DFT results

Crystal; Symmetry; Method; Result
Ag2Pd6S; No. 225; r2SCAN meta-GGA; "elastic constant C11 189 GPa; elastic constant C12 123 GPa; elastic constant C44 18.0 GPa"
Al16Rh3; No. 68; r2SCAN meta-GGA; "shear modulus μ 58.9 GPa; elastic modulus (E) 150 GPa; Poisson's coefficient ν 0.27; mass density 3.94 g/cm^3; hydrostatic bulk modulus 108 GPa; universal elastic anisotropy (A_U) 0.56"
Sn4Pd9Sr2; No. 164; r2SCAN meta-GGA; "mean Sr Bader volume 19.3 Å³; mean Pd Bader volume 20.7 Å³; mean Sn Bader volume 20.5 Å³"
Nb2RhIrGe2; Pm; r2SCAN meta-GGA; "number of electrons in occupied 4d states per Nb atom 4.1; occupied Nb 4d band center relative to the valence band maximum -2.26 eV; number of electrons in occupied 4d states per Rh atom 8.2; occupied Rh 4d band center relative to the valence band maximum -3.12 eV; number of electrons in occupied 5d states per Ir atom 7.9; occupied Ir 5d band center relative to the valence band maximum -3.28 eV"
MgWRu2; Fm-3m; r2SCAN meta-GGA; mean atomic volume 14 Å³/atom
MnCaGe2O7; No. 5; r2SCAN+U shifted to the HSE06 gap; "n(0) 2.03; high-frequency dielectric constant 4.11; refractive index at a wavelength of 589 nm 2.12; optical anisotropy Δn in the long-wavelength limit 0.066; Δn(589 nm) 0.093; Abbe coefficient 13"
Sn2TiHf3C2; No. 156; r2SCAN meta-GGA; "400–700 nm absorption cross section per volume of a sphere in water in the small-particle limit 13 μm²/μm³; 700–1350 nm absorption cross section per volume of a sphere in water in the small-particle limit 6.9 μm²/μm³"
SnGa8In6; No. 148; r2SCAN meta-GGA; "In 5s partial density of states at the Fermi level per eV per In atom 0.076; In 5p partial density of states at the Fermi level per eV per In atom 0.27; Ga 4s partial density of states at the Fermi level per eV per Ga atom 0.062; Ga 4p partial density of states at the Fermi level per eV per Ga atom 0.35; Sn 5s partial density of states at the Fermi level per eV per Sn atom 0.067; Sn 5p partial density of states at the Fermi level per eV per Sn atom 0.52"